Simulation summary

According to r2SCAN+rVV10, the reaction Ga(C2H5)2* → GaC2H5* + H* + C2H4(g) (β-hydride elimination; the group's β H atom goes to a surface Al atom that is three or more bonds from its site) at two bonded surface atoms (Al-H and As-Ga(C2H5)2) on otherwise bare AlAs(110) (A = 1.36 nm² per surface cell) has a length of the new H-Al bond in the product of 1.88 Å.

According to DD-r2SCAN, the (Si_{Al}–Zr_{Al}) defect complex in alpha-Al₂O₃ (charge-state-specific ground-state geometry) (remark: the pair may not be bound; not checked against measurements) has a lowest principal value of the elastic dipole (positive if it expands the crystal) (charge +2, Fermi level at the valence band top) of 10.0 eV, a middle principal value of the elastic dipole (positive if it expands the crystal) (charge +2, Fermi level at the valence band top) of 10.3 eV and a highest principal value of the elastic dipole (positive if it expands the crystal) (charge +2, Fermi level at the valence band top) of 21.6 eV.

At the RPBE on rescaled r2SCAN geometries level, Ar trapped at a vacancy of Mo in Mo3Si (Pm-3n) (Ar next to 10 Mo and 4 Si) (remark: not checked against measurements; the small cell strains the interstitial, raising its energy) shows a binding energy of interstitial Ar to the vacancy (positive if they attract, without zero-point energy) of 6.60 eV and a binding energy of interstitial Ar to the vacancy (positive if they attract, with zero-point energy from r2SCAN) of 6.62 eV.

At the HSEsol level, Ga on Si's site next to P on Si's site in alpha-quartz SiO2 (P3221) (in its lowest form at each charge) (remark: not checked against measurements) shows a transition level above valence band (+1/0) of 0.43 eV, a pressure coefficient of the transition level's height above the valence band (+1/0) of 11 meV/GPa and a pressure coefficient of the transition level's depth below the conduction band (+1/0) of 93 meV/GPa.

According to r2SCAN+rVV10, the reaction Ga-O + HCl → Ga-Cl + H-O of one molecule with one Ga-O bond in InGaZnO₄ (amorphous) (at one 1.87 Å bond picked as typical, with the attacked Ga bonded to 5 O, and the leaving O to 1 Ga, 2 Zn and 1 In at angles of 103°, 106° and 131° to the bond, before the molecule comes) (remark: a learned potential made the glass) has a Bader charge of the attacked Ga of 1.92 e and a Bader charge of the leaving O of -1.30 e.

According to ωB97M-V//ωB97X-D3(BJ), the gas-phase dissociative ionization e⁻ + MnCp(CO)(N2) → Mn(CO)(N2) + Cp⁺ + 2 e⁻ (remark: not checked against measurements; far from the other functionals; a ground state's spin is unsure) has a thermochemical threshold energy at 0 K of 11.97 eV.

At the harmonic transition-state theory on optB88-vdW//rev-vdW-DF2 level, the surface reaction Ir(cyclo[CCHCHCHCH])_ads → Ir_ads + cyclo[CCHCHCHCH]_ads on Ir(100) (remark: the same calculation in rev-vdW-DF2 missed its lab check on barriers) shows a log10 of the backward rate constant in s⁻¹ (300 °C, per site at unit coverages) of 10.1.

At the PBEsol on rescaled r2SCAN geometries level, a suspended (111)-oriented film, 0.42 nm in thickness, of Os1 Si1 (Pm-3m, no. 221) (5-atomic-layer slab, Si termination on both surfaces, 300 K, current ∥ [1-21]) (remark: not checked against measurements) shows a ballistic conductance per width (Fermi level shifted by -0.2 eV) of 3.29 G₀/nm, a ballistic conductance per width (Fermi level shifted by -0.1 eV) of 3.68 G₀/nm, a ballistic conductance per width (Fermi level shifted by +0.1 eV) of 4.03 G₀/nm and a ballistic conductance per width (Fermi level shifted by +0.2 eV) of 3.53 G₀/nm.

According to harmonic transition-state theory on optB88-vdW//rev-vdW-DF2, the reaction SiHF* → SiF* + H* on Si-terminated Mo5Si3(110) (remark: the same calculation in rev-vdW-DF2 missed its lab check on barriers; the barrier may be too low, as DFT didn't follow the whole path) has a log10 of the forward rate constant in s⁻¹ (200 °C) of 5.9, a log10 of the forward rate constant in s⁻¹ (300 °C) of 7.1, a log10 of the forward rate constant in s⁻¹ (400 °C) of 7.9 and a log10 of the backward rate constant in s⁻¹ (300 °C, per site at unit coverages) of 5.8.

At the CCSD(T)//ωB97X-D3(BJ) level, the gas-phase dissociative electron attachment e⁻ + ScCl2(OtBu) → ScCl2⁻ + OtBu (remark: not checked against measurements; spin-contaminated) shows a thermochemical threshold energy at 0 K of 3.93 eV.

At the hybrid DFT (HSE06) level, an As-substituted Si dangling bond back-bonded to two C and one N near the interface between nitrided SiO$_{2}$ and 4H-SiC(11$\bar{2}$0) (Δz = 0.7 Å into 4H-SiC from interface 2) (remark: one site in one model; this method missed its lab check) shows an isotropic As-75 hyperfine coupling of the atom with the most spin (charge state +1) of 1066.6 MHz.

At the rev-vdW-DF2 level, H* on Si-terminated NiSi₂(111) with PF₃* preadsorbed at a coverage of 1.7 nm⁻² (in-plane cell area 1.15 nm²) (remark: this method missed its lab check on clean surfaces; an adsorbed state may be short-lived) shows a formation energy (against H2(g)) of -0.31 eV and a change in adsorption energy from the clean surface (positive if weaker) of -0.03 eV.

At the r2SCAN molecular dynamics level, one impact of a neutral 5 eV Cl atom on bare TiN(100) (incident along the normal, aimed at a point 0.1 Å from the highest Ti atom, on a line that passes 0.10 Å from Ti 0.2 Å below the top and 0.10 Å from N 2.2 Å below the top, slab at 0 K, at the moment of the greatest force on the projectile) (remark: one trajectory, not a mean) shows a force on the projectile of 30.2 eV/Å, a distance from the projectile to the nearest Ti atom of 1.65 Å and a depth of the projectile (below the host's highest atom, negative above it) of -1.54 Å.

According to HSE06 on r2SCAN geometries, an O atom (bonded to 3 In and 1 Ga; 2.65 Å from the defect) at an O vacancy holding one H (charge +1; as H on metal; the missing O was bonded to 3 In and 1 Ga; nearest metals In at 2.2 Å, In at 2.2 Å, In at 2.2 Å, Ga at 2.3 Å and Ga at 4.0 Å) in amorphous In-Ga-O with In:Ga = 2:1 (remark: such values missed their lab check; a learned potential made the glass) has a quadrupole coupling C_Q of ¹⁷O of 2.94 MHz.

At the hybrid DFT (HSE06) level, Al on Si's site next to interstitial H in HfSiO4 (I41/amd) (charge +1, spin 1/2, about C1 symmetry, nucleus: H with 1 O at 0.98 Å and 1 Hf at 2.51 Å, part of the defect, 2.52 Å from the atom with the most spin) shows a principal ¹H hyperfine value (smallest in size) of -1.79 MHz, a principal ¹H hyperfine value (middle in size) of -4.84 MHz and a principal ¹H hyperfine value (largest in size) of 8.04 MHz.

According to PBEsol on r2SCAN+rVV10 geometries, a short-circuited Mo(110)/HfO₂(001)/Mo(110) capacitor with a polar Pca2_1 film (8 cation planes thick, bcc Mo strained to fit the film, abrupt single-domain model, polarization counted from cubic fluorite, with 1/2 O added for each outermost cation at its top interface, polarized toward the top interface) (remark: not checked against measurements; includes any change in the interface's reconstruction) has an energy change from the stoichiometric interface (relative to O2 at 0 K, uncorrected) of -4.06 eV per O added.